First-principles data

| Compound | Symmetry | System | Method | Remark | Result |
|---|---|---|---|---|---|
| amorphous Al2O3 with 7.2 OH per nm² | - | surface O atom (bonded to 3 Al, and to In of the adsorbate; 1.7 Å below the adsorbate-free surface's top heavy atom) beside reacted InMe3 (split into C2H6In (on O) and CH3 (on Al)), coverage 0.90 per nm² | r2SCAN ΔSCF on r2SCAN+rVV10 geometries | its lab check passed, but had no case like this; one small patch, and a learned potential made the glass; the surface is metastable, as it has a lower form; other products may be lower | O 1s core ionization energy (relative to the vacuum level of the surface with no adsorbate, calibrated using one experimental peak) 536.04 eV; O 1s relative binding energy (substrate line set to zero) 0.01 eV; O 1s core-level shift excluding final-state screening, relative to the same line of the substrate 0.30 eV; final-state contribution to the O 1s core-level shift relative to the substrate peak -0.29 eV |
| 4H-SiC | P63mc | C on Si's site next to interstitial H, 4H polytype, charge 0, spin 1/2, on the hexagonal site of Si, about Cs symmetry, nucleus: Si with 4 C at 1.88 to 2.00 Å, 3.19 Å from the atom with the most spin | r2SCAN on HSE06 geometries | - | net spin within the atom's Voronoi cell 0.039 electrons |
| amorphous In-Ga-Zn oxide (In:Ga:Zn = 2:3:1) | - | hydroxyl's O at interstitial H (charge +1) | HSE06 on r2SCAN geometries | such values missed their lab check; a learned potential made the glass; some sites include a lasting rearrangement of the glass | ¹⁷O C_Q magnitude (mean of 8 sites) 5.91 MHz; ¹⁷O NMR quadrupolar coupling magnitude abs(C_Q), lowest of 8 sites 5.11 MHz; largest absolute ¹⁷O quadrupole coupling constant C_Q among 8 sites 7.04 MHz; spread (1 s.d.) in the absolute value of the nuclear quadrupole coupling constant C_Q of ¹⁷O among 8 sites 0.64 MHz |
| HfZrO4 | Pc, monoclinic | La dopant on a Hf site, polar orthorhombic phase, Hf and Zr in alternate (001) planes, charge +2, spin 3/2, about C1 symmetry, nucleus: O with 1 O at 2.08 Å, 1 Hf at 2.11 Å, 1 Zr at 2.11 Å and 1 La at 2.32 Å, 5.2 Å from the atom with the most spin | DD-PBE0 on HSE06 geometries | a lower, rearranged state exists; the defect's images may have set the spin's place | ¹⁷O Fermi contact term -18.3 MHz; anisotropic part b of the ¹⁷O hyperfine interaction (A∥ = a_iso + 2b) -28.1 MHz; e²qQ/h for ¹⁷O -8.70 MHz; net spin within the atom's Voronoi cell 0.516 electrons |
| 2H-WSe2 | - | Cl dopant on a Se site paired with a vacant Se site, 2H polytype, at the measured lattice, charge +1, atom: Se with 3 W at 2.52 to 2.53 Å and 1 Cl at 3.25 Å, 3.2 Å from the defect | HSE06 ΔSCF on r2SCAN geometries | such values missed their lab check, which had only other elements | Se 3d XPS chemical shift relative to the defect-free host 0.50 eV |
| zinc-blende GeSi | F-43m, cubic | I dopant on a Ge site | DD-RSH-CAM | a charge may not be stable | double donor level (2+/+) above Ev 0.26 eV; double donor level (2+/+) below Ec 0.75 eV; donor level (+/0) above Ev 0.84 eV; donor level (+/0) below Ec 0.17 eV; acceptor level (0/-) above Ev 0.95 eV; acceptor level (0/-) below Ec 0.06 eV |
| vacancy-compensated Ge-doped Al0.67Sc0.33N in the layered hexagonal phase, kept flat, with 12.5% Ge and 4.17% vacancies per cation site | - | σ = 0, single SQS configuration, Al24Sc16Ge6N48 | r2SCAN+rVV10 | - | mean Al charge state from Bader partitioning, positive for electron loss 2.51 e; mean Sc charge state from Bader partitioning, positive for electron loss 1.89 e; mean Ge charge state from Bader partitioning, positive for electron loss 2.07 e; mean N charge state from Bader partitioning, positive for electron loss -2.14 e |
| rutile TiO2 supercell (16 formula units) containing 1 oxygen vacancy and 2 Al substituting for Ti | - | film orientation: (101), strain: 50% of that for lattice match to MoO2, configuration: lowest-energy found, space group: P1, axes: ideal rutile | PBEsol on r2SCAN+rVV10 geometries | this method missed its lab check; the rutile cell can't hold a distortion that may lower it; for one orientation of the dopants | aa component of the electronic dielectric tensor 5.93; ion-clamped dielectric constant along b 6.07; c-axis electronic dielectric constant 7.52 |
| bare Cu(111) surface versus a methylated amorphous SiO2 surface used to model SiOCH, with 2.8 Si-CH3 and 1.4 OH per nm² | - | initial uptake of bis(ethylcyclopentadienyl)ruthenium after the inhibitor trichloro(propyl)silane (100 Pa; a full layer wherever it stays), P_prec = 10 Pa | transition-state theory on r2SCAN+rVV10 (no better than guessing on published processes) | this method missed its lab check on sticking probabilities; first steps on ideal surfaces, not a film's selectivity; one patch of a glass that a learned potential made; the limits are for a further step that takes 1 s or no time; the slab may have a lower form; this approach missed its lab check on selectivity; uptake on Cu(111) may be too high; uptake on SiOCH may be too high | lower limit of log_10[R_uptake(Cu(111))/R_uptake(SiOCH)] at 150 °C 8.2; orders of magnitude by which uptake on Cu(111) is faster than on SiOCH at 150 °C, upper limit 12.1 |
| amorphous InGaZnO4 | - | 12 O atoms (those within 4 Å of the defect) at an O vacancy (charge 0; the missing O was bonded to 2 In and 1 Ga; nearest metals In at 1.4 Å, Ga at 1.7 Å, In at 2.2 Å, Ga at 3.7 Å and Ga at 3.7 Å) | r²SCAN | not checked against measurements; a learned potential made the glass | mean initial-state chemical shift in O 1s binding energy with respect to the same sites in the defect-free host 0.12 eV |
| NbSi2 | P6222, hexagonal | Ti dopant on a Si site | RPBE | not checked against measurements | relative formation energy of Ti (most stable site = 0) under extreme Nb-rich conditions, at which a native defect forms at no energy cost 0.00 eV; relative formation energy of Ti (most stable site = 0) under extreme Si-rich conditions, at which a native defect forms at no energy cost 5.35 eV; ΔEf relative to the most stable Ti site (midpoint chemical potentials) 2.20 eV |
| the reaction CH3CH2I* → C2H5* + I* on Ru(0001) | - | - | optB88-vdW//rev-vdW-DF2 | not checked against measurements | ΔrE for separately adsorbed species -1.51 eV |
| dissociation of adsorbed CH2NH2 into adsorbed CH2NH and H on Mo/N-terminated β-Mo2N(001) | - | - | RPBE//rev-vdW-DF2 | not checked against measurements; the program warned about an electronic state | ΔrE for separately adsorbed species -0.20 eV |
| bare Cu(111) | - | F atom (in F3S, which has no bond to the surface; bonded to S; one of 3 alike) of reacted SF6 (split into F3S (with no bond to the surface) and 3 × F (on Cu)), coverage 1.14 per nm² | r2SCAN ΔSCF on r2SCAN+rVV10 geometries | its lab check passed, but had no case like this; other products may be lower; a charge-transfer final state, so the main line may lie higher | binding energy Eb of the fluorine 1s level with respect to the Fermi energy after calibration to one experimental line 687.53 eV |
| SiFCl + Br⁻ channel of DEA to gaseous SiFClBr | - | - | PBE0-D3(BJ)//ωB97X-D3(BJ) | not checked against measurements | reaction threshold energy from thermochemistry at 0 K -1.02 eV |
| the reaction cyclo[CCHCHCHCHCH]* + O* → cyclo[CCCHCHCHCH]* + OH* on Rh(211) | - | - | RPBE//rev-vdW-DF2 | not checked against measurements | ΔrE for separately adsorbed species -0.11 eV |
| amorphous 4:2:3 indium-gallium-zinc oxide | - | O vacancy (charge +1; the missing O was bonded to 3 In and 1 Zn; nearest metals Zn at 2.0 Å, In at 2.1 Å, In at 2.6 Å, In at 3.1 Å and Zn at 3.6 Å) | HSE06 on r2SCAN geometries | not checked against measurements; a learned potential made the glass; it may ionize in a larger cell; this form is never the stable one in HSE06 | In, Ga and H hyperfine-induced ESR width (SD of the full spectrum about its centre) 304.3 mT; standard deviation of the full EPR spectrum due to In, Ga and H hyperfine splittings excluding the largest-contributing nucleus 48.1 mT; fractional spin participation ratio in a supercell of approximately 170 atoms 0.060 |
| Al(CH3)3F adsorbed on Al-terminated γ-TiAl(110) | - | - | RPBE//rev-vdW-DF2 | the same calculation in rev-vdW-DF2 missed its lab check | ΔE_form (ref. Al(s), CH4(g), HF(g), H2(g)) 0.37 eV |
| non-crystalline SiO2 with 1 mol of OH per 6 mol of Si (simulation cell Si36O75H6) | - | reaction Si-O + H2O → Si-OH + H-O of one molecule with one Si-O bond, mean value for 3 representative bonds | r2SCAN+rVV10 | this method missed its lab check on reaction energies; the glass is a bond-switching model | energy of the product minus that of the free molecule plus the empty glass 0.11 eV |
| SiMe3(OMe) adsorbed on TiN(111), with a full layer of O in the places of the next N, and H on one O in three | - | molecularly adsorbed at 1.08 per nm² | r2SCAN+rVV10 | an idealized termination | closest H···O hydrogen-bonding contact, surface O-H as donor 1.65 Å; largest change in silicon-oxygen bond length on adsorption 0.023 Å; largest change in carbon-oxygen bond length on adsorption 0.018 Å |
| H interstitial in amorphous In-Ga-Zn-O (In:Ga:Zn = 1:4:1) | - | averaged over O sites with 3 Ga + 1 Zn neighbours | r²SCAN | a learned potential made the glass; not checked against measurements | ΔE relative to the O-site average, q = +1 0.28 eV |
| e + MnCl(CO)5 → Cl + Mn(CO)5+ + 2e (dissociative ionization, gas phase) | - | - | ωB97M-V//ωB97X-D3(BJ) | not checked against measurements | reaction threshold energy from thermochemistry at 0 K 10.47 eV |
| one zinc atom replacing silicon 2.1 Å into CsCl-type RuSi from the (110) facet terminated by ruthenium and silicon | - | - | rev-vdW-DF2 | - | Zn height above the topmost atoms of the clean surface -2.14 Å; shift of Zn from its lattice site 0.04 Å; nearest-neighbor Zn–Ru distance 2.53 Å; nearest-neighbor Zn–Si distance 2.89 Å; Bader charge of the zinc atom 0.42 e; largest shift in a host atom's position 0.07 Å |
| amorphous In-Ga oxide (In:Ga = 3:1) | - | In atom (neighbours O at 2.07, 2.10, 2.11, 2.19 and 2.23 Å; nearest metal In at 3.22 Å; 2.44 Å from the defect) at interstitial H (charge +1; as a hydroxyl; nearest metals In at 2.4 Å, Ga at 2.6 Å, In at 2.7 Å, In at 2.9 Å and Ga at 3.2 Å) | r²SCAN | such values missed their lab check, which had only other elements; a learned potential made the glass | indium-115 quadrupolar coupling C_Q -101 MHz; quadrupolar asymmetry parameter ηQ 0.71 |